Computed values

A substitutional copper impurity at the nickel site (next to 6 Au, 2 In and 3 Ni) in Ni2AuIn2 (#156) (site fraction 1/12) was studied in DFT-LDA, where its density of states within about 0.4 eV of the Fermi energy equals 0.548 states/eV per atom.

Within MACE-MPA-0 (machine-learned potential), a RuFeIr4(110) slab (#47) (film 6.5 angstroms in thickness) is found to have a surface energy σ of 2.36 J/m^2.

Within TASK, a substitutional tantalum impurity at the molybdenum site in H2MoO3Cl2 (#31) (site fraction 1/4) is found to have a calculated width of the largest electronic gap close to EF of 1.583 eV and a calculated energy gap between occupied and unoccupied states of 0.899 eV.

a Mg4CuZn(100) slab (#97) (film 9.8 angstroms in thickness) was studied in mBEEF, where its work function equals 3.67 eV.

a SrRu2Ge2(101) slab (#139) (film 11.9 angstroms in thickness) was studied in DFT (PBEsol), where its density of states within about 0.2 eV of the Fermi energy equals 0.606 states/eV per atom.

a CoNi3Cu2(0001) slab (#164) (film 18.2 angstroms in thickness) was studied in DFT (PBEsol), where its work function equals 5.33 eV.

A substitutional aluminum impurity at the gallium site in GaGeO3 (#162) (site fraction 1/6) was studied in DFT (r2SCAN), where its a equals 4.944 angstrom, its cell length c equals 5.840 angstrom, its average nearest-neighbor distance at the 6-coordinate dopant site equals 1.908 angstrom and its per-atom volume change ΔV/V0 equals -1.156 %.

A neutral Al vacancy (site 1 of 3) in GaAl5Sb6 (R3) (48-atom cell, from the pure elements) was studied in DFT (PBEsol), where its defect formation energy equals 2.41 eV.

A neutral native titanium interstitial in ZnTiNb2O8 (#3) (24 atoms per supercell) was studied in WC (remark: doubtful: the moment doesn't fit the electron count, so bands are partly filled on this k-mesh), where its total magnetization of the cell equals 1.879 Bohr magnetons and its largest atomic spin magnetic moment equals 0.602 Bohr magnetons.

A substitutional mercury impurity at the indium site (site 3 of 5) in In5Ga2P3Sb4 (#8) (site fraction 1/15) was studied in SOGGA, where its ΔE_sub equals 0.37 eV.

A neutral palladium-on-phosphorus antisite defect in YPd4P2 (#136) (28 atoms per supercell) was studied in DFT (r2SCAN), where its avg. 1NN radial relaxation around the defect (+ outward, − inward) equals 0.196 angstrom and its maximum atomic displacement in the host lattice equals 0.289 angstrom.

A neutral carbon vacancy (site 3 of 8) in TaSiC2 (#160) (48-atom simulation cell, with respect to the elemental phases) was studied in DFT (PBEsol), where its defect formation energy equals 2.19 eV.

A substitutional titanium impurity at the tantalum site in HfTa2Nb3N6 (#187) (site fraction 1/8) was studied in N12 (remark: doubtful: it includes the strain energy of another functional's geometry), where its ΔE_sub equals -1.14 eV.

Within r2SCAN+rVV10, a substitutional bismuth impurity at the selenium site (site 1 of 4) in NbWSe2Te2 (#8) (x_Bi = 12.5%) (remark: doubtful: the cells may differ in a second way, such as a distortion that only some of them made, so their differences needn't come from the stated change) is found to have a density of states within about 0.4 eV of the Fermi energy of 0.455 states/eV per atom.

V substituting for Ti (next to 6 Al and 8 Ti) in Ti3Al2 (R-3m) (1 in 21) was studied in SevenNet-l3i5 (machine-learned potential), where its ΔE_sub equals 0.51 eV.

Within hybrid DFT (HSE06), a Fe4Co3(100) slab (#139) (film 5.6 angstroms in thickness) (remark: doubtful: the cells may be in different spin or electronic states, so their differences needn't come from the stated change) is found to have a density of states within about 0.2 eV of the Fermi energy of 0.284 states/eV per atom, a spin polarisation of the electronic states near the Fermi level of -25.85 % and a largest atomic spin magnetic moment of 3.489 Bohr magnetons.

A neutral nitrogen vacancy (next to 6 Cr) in Hf2ZrCr2N5 (#166) (40 atoms per supercell) was studied in PBEsol+DMFT, where its long-time d-shell moment in the paramagnet (maximum over sites) equals 2.403 Bohr magnetons and its maximum short-time (τ = 0) d-shell moment equals 2.748 Bohr magnetons.

A neutral gallium vacancy (site 6 of 7) in Ga7P3As3Sb (#8) (42 atoms per supercell) was studied in hybrid DFT (HSE06), where its calculated energy gap between occupied and unoccupied states equals 0.000 eV.

Within hybrid DFT (HSE06), a (110) film of MgScAu2 (about 9 Å thick, with Ag for the outermost Au) is found to have a work function of 3.74 eV.

Within WC, a neutral oxygen vacancy (next to 1 Al and 1 Ti) in Sr3Ti2AlO9 (#164) (45-atom simulation cell, with respect to the elemental phases) (remark: doubtful: it includes the strain energy of another functional's geometry) is found to have a defect formation energy of 0.47 eV.

Within DFT (PBEsol), Co2FeAl (I4/mmm) is found to have a density of states within about 0.4 eV of the Fermi energy of 0.450 states/eV per atom, a spin polarisation of the electronic states near the Fermi level of -2.59 %, a Hill shear modulus of 109.6 GPa, a Hill-averaged Young's modulus of 279.9 GPa, a second-order elastic constant C11 of 386.8 GPa and a second-order elastic constant C12 of 73.82 GPa.

Within DFT-LDA, a substitutional palladium impurity at the nickel site in Fe5Pt3Ni2 (#123) (x_Pd = 25%) is found to have a density of states within about 0.4 eV of the Fermi energy of 0.844 states/eV per atom, a spin polarisation of the electronic states near the Fermi level of -41.53 %, a total magnetization of the cell of 31.82 Bohr magnetons and a largest atomic spin magnetic moment of 2.743 Bohr magnetons.

Within optB88-vdW, the (11-20) surface of Sc2SnN (R-3m) (9.8 Å film) (remark: doubtful: it includes the strain energy of another functional's geometry) is found to have a surface energy σ of 1.50 J/m^2.

The (10-10) surface of LaAg2Sn (P63/mmc) (12.4 Å film) was studied in MACE-MPA-0 (machine-learned potential), where its surface energy σ equals 0.92 J/m^2.

Within DD-RSH-CAM, a neutral native sulfur interstitial in BaLaCuS2Se (#63) (36 atoms per supercell) is found to have a calculated width of the largest electronic gap close to EF of 2.832 eV and a calculated energy gap between occupied and unoccupied states of 2.832 eV.

Ge substituting for Sb in Y2SbTe (P4/mmm) (1 in 8) was studied in r2SCAN+SOC, where its density of states within about 0.4 eV of the Fermi energy equals 0.335 states/eV per atom.

The (001) surface of La2CrO6 (C2/c) (8.0 Å film) was studied in BEEF-vdW (remark: doubtful: it includes the strain energy of another functional's geometry), where its surface energy σ equals 0.60 J/m^2.

Within HISS, the (100) surface of Fr2PtH2 (I4/mmm) (6.6 Å film) is found to have a calculated energy gap of 0.00 eV.

Within DFT (r2SCAN), a MgCdTe2(110) slab (#26) (film 11.9 angstroms in thickness) is found to have an E_vac − E_CBM of 3.52 eV.

Within hybrid DFT (HSE06), a substitutional nitrogen impurity at the oxygen site (next to 1 H and 1 P) in ferroelectric RbH2PO4 (site fraction 1/16) (remark: doubtful: the cell isn't fully relaxed) is found to have a ΔE_sub of 4.78 eV.

a La3CoGa3Ge2(10-10) slab (#189) (film 18.6 angstroms in thickness) was studied in DFT (r2SCAN), where its surface energy σ equals 0.86 J/m^2.

Within r2SCAN+SOC, a MgHf2Ir3(101) slab (#123) (film 9.0 angstroms in thickness) is found to have a work function of 3.70 eV.